optB88-vdW gives Ba3SrIn4P4 [I4mm] (remark: doubtful: it includes the strain energy of another functional's geometry) an energy of mixing from SrInP and BaInP in the P4/nmm structure of 10.76 meV/atom.